Computed values

- PbCa2BaCl8 in #10: r²SCAN with spin–orbit coupling VB spin splitting 0.00 meV, valence-band spin-splitting strength α_v 0.00 eV Å, spin splitting Δ_CB 0.00 meV, spin-splitting strength α in the conduction band 0.00 eV Å
- KNa3F4 in Cmmm: DFT-r2SCAN mean Bader basin volume V_Bader of K 17.1 Å^3, mean Bader basin volume V_Bader of Na 8.4 Å^3, mean Bader basin volume V_Bader of F 17.1 Å^3